Simulation summary

## gas-phase reaction Al(CH3CH(CH2)CH3)2(Me-amd) → Al(CH3NC(CH2)NCH3)(CH3CH(CH2)CH3) + CH3CH(CH3)CH3, Me-amd: N,N'-dimethylacetamidinate
r2SCAN+rVV10//PBE0-D3(BJ) results
remark: not checked against measurements
reaction enthalpy at 298 K: 132.6 kJ/mol

## clean RuAl(110) surface, C atom (bonded to 3 H and C; one of 3 alike) of intact adsorbed tBuNH2, at a coverage of 1.00/nm²
PBEsol ΔSCF on r2SCAN+rVV10 geometries results
remark: not checked against measurements
core-level C 1s binding-energy shift (relative to C bonded to 3 H and C in gaseous tBuNH2, after adding the adsorbate-free surface's work function): -0.94 eV

## hexagonal wurtzite GaN(0001) slab between the Ti-terminated (111) surfaces of two TiN electrodes shorted together, film: 8 cation layers, single domain, electrodes: cubic (B1) TiN strained to film, interfaces: abrupt
HSE06 band edges on the r2SCAN+rVV10 line-up results
remark: this method missed its lab check; the electrode is strained by up to 6.6%; carriers spilled into the film in r2SCAN+rVV10, so barriers and fields reflect a pinned band edge, not the interface; in GaN, electron barriers came out too high and hole barriers too low
electron barrier (interface that the polarization points away from): 0.34 eV
electron barrier (interface that the polarization points toward): 1.14 eV
hole barrier (interface that the polarization points away from): 2.90 eV
hole barrier (interface that the polarization points toward): 2.11 eV

## Si(111) with one F on each top Si atom, etch step (*Si)SiF3 + HF(g) → *SiH + SiF4(g) (HF breaking the last Si-Si back bond; once the site has reacted with 2 F2), periodic surface cell, 1.15 nm² in area
transition-state theory on HSE06-D3(BJ)//r2SCAN+rVV10 results
remark: r2SCAN+rVV10 missed its lab check on barriers; a lower path may exist; an adsorbed atom starts beneath the surface
log10 of the rate of crossing the barrier in s⁻¹ (from the gas at 1 Torr, per free site, 25 °C): -22.1
log10 of the rate of crossing the barrier in s⁻¹ (from the gas at 1 Torr, per free site, 250 °C): -11.5
log10 of the rate of crossing the barrier in s⁻¹ (from the gas at 1 Torr, per free site, 600 °C): -5.7